Computed values

compound	case	theory	mean nearest-neighbour distance [Å]	vertical distance between the film's topmost and bottommost nuclei [Å]	minimum nearest-neighbour distance [Å]
CNb2S MAX phase	(11-20)-oriented surface, 4.9 Å film	DFT (r2SCAN)	2.230	3.902	2.115